Simulation summary

## amorphous gallium-zinc oxide (1:2 Ga:Zn), O atom (bonded to 1 Ga and 2 Zn; 2.97 Å from the defect) at interstitial H (charge -1; as a hydroxyl; nearest metals Ga at 2.4 Å, Zn at 2.4 Å, Zn at 2.5 Å, Zn at 2.6 Å and Zn at 2.7 Å)
HSE06 on r²SCAN geometries results
remark: such values missed their lab check; a learned potential made the glass; metals trap two of the electrons, and in HSE06 such forms are almost never as stable as charge +1
C_Q(¹⁷O): 2.82 MHz